First-principles data

r2SCAN+rVV10 with HSE06 band edges gives interstitial Mn in 2H-MoSe2 (P63/mmc) (in the growth that favours it most, with chemical potentials relative to the elements of -0.85 eV for Mn) (remark: a lower state may be missing; the defect may not keep this charge in a larger cell; not checked against measurements) a ΔEf(q = -2) with the Fermi energy at the VBM of 5.74 eV.

r2SCAN with HSE06 band edges gives Ta on Si's site in HfSiO4 (I41/amd) (in the growth that favours it most, with chemical potentials relative to the elements of -0.46 eV for Ta and -1.02 eV for Si) (remark: not converged with the cell's size; not checked against measurements) a ΔEf(q = +1) with the Fermi energy at the VBM of -2.10 eV, a ΔEf(q = 0) with the Fermi energy at the VBM of 3.10 eV, a ΔEf(q = -1) with the Fermi energy at the VBM of 9.40 eV, a ΔEf(q = -2) with the Fermi energy at the VBM of 15.63 eV, a ΔEf(q = -3) with the Fermi energy at the VBM of 21.95 eV and a formation energy with the Fermi level at midgap of 1.53 eV.